Calculations on Ag at the (114)[1-10] Σ9 STGB of bcc Mo (substituting for Mo, 1.19 solute atoms per nm²) with DFT (r2SCAN) yield a minimum Ag-Mo distance of 2.78 angstrom, a QTAIM (Bader) atomic charge of the Ag solute of -0.34 e and a solute-induced expansion normal to the boundary (relative to the clean boundary) of 0.04 angstrom.